r2SCAN run on Sc6BTe5 (space group C2/m, no. 12) finished: E_form = -1.24 eV per atom
r2SCAN run on SrLa2Zn (space group P4/mmm) finished: E_form = -0.11 eV per atom
r2SCAN run on Nb6CoGa (space group Pm-3) finished: E_form = -0.13 eV per atom
r2SCAN run on Y2SnN (space group P63/mmc) finished: E_form = -1.30 eV per atom
r²SCAN+rVV10 run on TaWS4 (space group Amm2, no. 38) finished: E_form = -1.05 eV per atom
r2SCAN run on Ti5TaIr6 (space group Immm, no. 71) finished: E_form = -0.92 eV per atom
r²SCAN+U run on NiP4O12 (space group C2/c, no. 15) finished: E_form = -1.98 eV per atom
r2SCAN run on LiPuS2 (space group R-3m, no. 166) finished: E_form = -1.91 eV per atom
r2SCAN run on BaCaAgAu (space group Amm2, no. 38) finished: E_form = -0.51 eV per atom
r2SCAN run on WMnRu2 (space group Fm-3m, no. 225) finished: E_form = -0.13 eV per atom
r²SCAN+rVV10 run on Ca6Sb2AsP (space group P2_1/c, no. 14) finished: E_form = -1.28 eV per atom
r2SCAN run on AgAl2 (space group Pmmn, no. 59) finished: E_form = -0.01 eV per atom
r2SCAN run on CaCuAl3 (space group Pnma) finished: E_form = -0.32 eV per atom
r²SCAN+rVV10 run on NaGa3Te5 (space group R32, no. 155) finished: E_form = -0.56 eV per atom
r2SCAN run on Rb3Ho(PO4)2 (space group P-3m1, no. 164) finished: E_form = -2.81 eV per atom
r²SCAN+rVV10 run on C23H14O (space group P-1, no. 2) finished: E_form = -0.02 eV per atom